Calculated properties

Formula	Symmetry	Case	Functional	Result
Cu2HgSnTe2S2	Fmm2	119Sn Mössbauer spectrum	r2SCAN+rVV10	δ(Sn) relative to CaSnO3 or SnO2 1.89 mm/s; ΔE_Q(Sn) -0.28 mm/s; electric field gradient V_zz at Sn 3.24 ×10²¹ V/m²; Sn-site field-gradient asymmetry parameter 0.38
C5H12AlN	P2_1/c	-	r2SCAN+rVV10	stiffness coefficient c11 23.5 GPa; stiffness coefficient c12 2.7 GPa; stiffness coefficient c13 6.4 GPa; stiffness coefficient c22 20.8 GPa; stiffness coefficient c23 4.6 GPa; stiffness coefficient c33 18.6 GPa